First-principles data

CoAuAgSn$_{2}$(11$\bar{2}$0) in P3m1, No. 156 (8.7 Å thick layer) was studied in HSE06 hybrid DFT (remark: doubtful: it includes the strain energy of another functional's geometry), where its surface energy equals 0.05 J/m².

Within DFT (PBEsol), antimony substituting for tellurium in Ba$_{6}$S$_{5}$Te in C2/m, No. 12 (site fraction 1/4) is found to have a net spin moment of the cell of 1 μB and a largest spin moment on one atom of 0.537 μB.

Cobalt substituting for tungsten in WC-type WN (site fraction 1/18) was studied in DFT (PBEsol), where its density of states within about 0.4 eV of the Fermi level equals 0.447 states/eV per atom.

Within r2SCAN meta-GGA, the (110) surface of LaSc2Al3 in P4/mmm (7.3 Å film) is found to have a surface energy of 1.21 J/m².

TaRuFeAl(110) in F$\bar{4}$3m, No. 216 (17.0 Å thick layer) was studied in r2SCAN+rVV10 (remark: doubtful: the cells may be in different spin or electronic states, so their differences needn't come from the stated change), where its surface energy equals 3.35 J/m².

Within vdW-DF-cx, the (001) surface of Pd3AuSn in C2/c (6.9 Å film) is found to have a density of states within about 0.2 eV of the Fermi level of 0.483 states/eV per atom.

Within EAM (force field), CuAl$_{11}$ in C2/m, No. 12 (remark: without LO-TO splitting) is found to have a highest zone-center phonon frequency of 294 cm⁻¹.

Within r2SCAN meta-GGA, a neutral rhodium-on-bismuth antisite (5-fold site) in RhPt$_{2}$Bi$_{4}$ in C2/m, No. 12 (supercell size: 28 atoms) is found to have a mean outward shift of the defect site's first shell of neighbours of -0.102 Å and a largest shift of a host atom of 0.207 Å.

Ta$_{4}$Nb$_{2}$VC$_{7}$ in R3m, No. 160 was studied in GAM, where its density of states within about 0.4 eV of the Fermi level equals 0.382 states/eV per atom.

Within r2SCAN meta-GGA, Zr$_{4}$GaSnC$_{2}$(11$\bar{2}$0) in P$\bar{6}$m2, No. 187 (6.6 Å thick layer) is found to have a surface energy of 1.99 J/m².

ZrF$_{4}$ in Ccce, No. 68 was studied in AM05 (remark: doubtful), where its mean electron effective mass equals 3.01 electron masses.

Within DFT (PBEsol), a neutral N vacancy (site 6 of 7) in YSc5InN7 in Cm (28-atom cell) is found to have a computed widest gap near the Fermi level of 0.318 eV and a computed gap between filled and empty levels of 0.000 eV.

Within r2SCAN+D3(BJ), Y$_{2}$Rh$_{3}$Sn$_{5}$ in Cmc2$_{1}$, No. 36 is found to have a density of states within about 0.4 eV of the Fermi level of 0.403 states/eV per atom.

Within DFT (PBEsol), Rb$_{2}$PdF$_{3}$Cl(110) in Amm2, No. 38 (3.5 Å thick layer) is found to have a computed band gap of 2.11 eV.

Within PET-OMAD-S (machine-learned potential), V3PtN in C2/m is found to have a formation energy of -0.86 eV per atom.

Within rMS-RPBEl, Li substituting for Pd in pyrite-type PdN2 in Pa-3 (1 in 16) (remark: doubtful: it includes the strain energy of another functional's geometry) is found to have a substitution energy of -1.90 eV.